Computed values

## Ag3Rb2FrAs2 [R-3m]
r2SCAN results
static k value: 11